Simulation summary

Formula & Symmetry & System & Method & Remark & Top optical phonon [cm⁻¹] \\
\hline
tetragonal PdAuZn & I4mm & (001) in-plane biaxial strain of +0.75% & DFT-r2SCAN & without LO-TO splitting & 194 \\
tetragonal WAl & P4/mmm & - & DFT (LDA) & without LO-TO splitting & 337 \\
cubic CaZn2Sn & Fm-3m & - & DFT-r2SCAN & without LO-TO splitting & 187 \\
rhombohedral SbN9 & R-3 & under 8 GPa & r²SCAN+D3(BJ) & without LO-TO splitting & 2249 \\
PbSiGe6 & I-4 & +1% biaxial strain in the (001) plane & GFN1-xTB (tight binding) & without LO-TO splitting & 273 \\
Heusler HfNi2Ga & - & - & PET-OMAD-S (machine-learned potential) & without LO-TO splitting & 193 \\
rhombohedral GeSbSe3 & R-3 & [1-100] axis strained uniaxially by +1% & r²SCAN+D3(BJ) & without LO-TO splitting & 322 \\
trigonal Ge3S3SeTe2 & P31m & - & rVV10 & without LO-TO splitting & 308 \\
rhombohedral Si5Ge3Sn2 & R3m & - & GFN1-xTB (tight binding) & without LO-TO splitting & 404 \\
orthorhombic MgLuNO & Pmc21 & in the MgLaNO lattice & r²SCAN+D3(BJ)-ATM & without LO-TO splitting & 503 \\
monoclinic Ca3Tl3SeS2Cl3 & Cm & [100] axis strained uniaxially by -1% & r²SCAN+rVV10 & without LO-TO splitting & 258 \\
monoclinic Ga2Al3P5 & Cm & - & DFT-r2SCAN & without LO-TO splitting & 448 \\